formula  symmetry  case  functional  result
Au3Sc(001) surface  Pmmn  5.0 Å film  r²SCAN  average nearest-neighbor distance 2.789 Å; film thickness (nucleus to nucleus) 3.138 Å; minimum interatomic distance 2.759 Å
BaP2Pt2Y(11-20) surface  P-3m1  8.2 Å film  r²SCAN  average nearest-neighbor distance 2.583 Å; film thickness (nucleus to nucleus) 6.715 Å; minimum interatomic distance 2.325 Å
SrPdSi3  I4mm  (100) surface, 4.3 Å film  r²SCAN  average nearest-neighbor distance 2.585 Å; film thickness (nucleus to nucleus) 2.528 Å; minimum interatomic distance 2.405 Å
PdPS  P213  (001) surface, 14.5 Å film  GGA-PBEsol  average nearest-neighbor distance 2.203 Å; film thickness (nucleus to nucleus) 12.86 Å; minimum interatomic distance 2.106 Å
Hg3S2Se(010) surface  Cc  12.7 Å film  r²SCAN  average nearest-neighbor distance 2.524 Å; film thickness (nucleus to nucleus) 11.06 Å; minimum interatomic distance 2.488 Å
beta-Bi2Rh(110) surface  -  9.7 Å film  r²SCAN  average nearest-neighbor distance 2.710 Å; film thickness (nucleus to nucleus) 9.312 Å; minimum interatomic distance 2.607 Å
BaPdSb2Zn(110) surface  P4/nmm  4.8 Å film  GGA-PBEsol  average nearest-neighbor distance 2.790 Å; film thickness (nucleus to nucleus) 2.834 Å; minimum interatomic distance 2.632 Å
MgCd2Se3  P-3m1  (11-20) surface, 7.9 Å film  HSE  average nearest-neighbor distance 2.609 Å; film thickness (nucleus to nucleus) 6.354 Å; minimum interatomic distance 2.535 Å
AlB2 (aluminum diboride)  -  (10-11) surface slab, about 10 Å thick, with In for the outermost Al  GGA-PBEsol  average nearest-neighbor distance 1.911 Å; thickness excluding van der Waals radii 10.23 Å; substituent–host NN distance in the slab 2.453 Å
Au4CaIn2Mg(11-20) surface  R-3m  4.8 Å film  r²SCAN  average nearest-neighbor distance 2.844 Å; film thickness (nucleus to nucleus) 2.933 Å; minimum interatomic distance 2.781 Å
PtTa4(100) surface  I4/m  10.6 Å film  r²SCAN  average nearest-neighbor distance 2.743 Å; film thickness (nucleus to nucleus) 9.649 Å; minimum interatomic distance 2.685 Å
Gd2BiO2  I4/mmm  (100) surface, 3.9 Å film  GGA-PBEsol  average nearest-neighbor distance 2.364 Å; film thickness (nucleus to nucleus) 2.837 Å; minimum interatomic distance 2.137 Å
Hg2Te5Zn3(010) surface  Cm  8.8 Å film  HSE  average nearest-neighbor distance 2.650 Å; film thickness (nucleus to nucleus) 7.375 Å; minimum interatomic distance 2.602 Å
In2S3 (indium(III) sulfide)  Pbam  freestanding sheet, 2 layers  r²SCAN+D3(BJ)  average nearest-neighbor distance 2.489 Å; thickness excluding van der Waals radii 8.233 Å; avg. interlayer spacing 4.843 Å
CsCl-type GaRh(110) surface  -  6.4 Å film  r²SCAN  average nearest-neighbor distance 2.559 Å; film thickness (nucleus to nucleus) 4.431 Å; minimum interatomic distance 2.511 Å
AgCo(10-10) surface  P-3m1  9.3 Å film  r²SCAN  average nearest-neighbor distance 2.529 Å; film thickness (nucleus to nucleus) 8.141 Å; minimum interatomic distance 2.345 Å
BaAgZn2  R-3m  (11-20) surface, 9.0 Å film  r²SCAN  average nearest-neighbor distance 2.784 Å; film thickness (nucleus to nucleus) 7.546 Å; minimum interatomic distance 2.528 Å
BaAgCuSb2  P4/nmm  (100) surface, 9.4 Å film  r²SCAN  average nearest-neighbor distance 2.837 Å; film thickness (nucleus to nucleus) 7.468 Å; minimum interatomic distance 2.608 Å
Mg2CdZnO4  P3m1  (11-20) surface, 8.3 Å film  HSE  average nearest-neighbor distance 1.953 Å; film thickness (nucleus to nucleus) 7.239 Å; minimum interatomic distance 1.860 Å
PtRu6(100) surface  C2/m  8.8 Å film  GGA-PBEsol  average nearest-neighbor distance 2.573 Å; film thickness (nucleus to nucleus) 8.035 Å; minimum interatomic distance 2.531 Å
Ca3N6W2(101) surface  I4/mmm  11.4 Å film  r²SCAN  average nearest-neighbor distance 2.019 Å; film thickness (nucleus to nucleus) 11.41 Å; minimum interatomic distance 1.790 Å
AuIn4Rh(101) surface  P4/mmm  7.4 Å film  r²SCAN  average nearest-neighbor distance 2.725 Å; film thickness (nucleus to nucleus) 5.699 Å; minimum interatomic distance 2.685 Å
Co4MnNi8(100) surface  C2/m  7.8 Å film  r²SCAN  average nearest-neighbor distance 2.399 Å; film thickness (nucleus to nucleus) 7.301 Å; minimum interatomic distance 2.353 Å
BiCuS2(10-10) surface  R-3m  10.8 Å film  r²SCAN  average nearest-neighbor distance 2.271 Å; film thickness (nucleus to nucleus) 11.62 Å; minimum interatomic distance 2.106 Å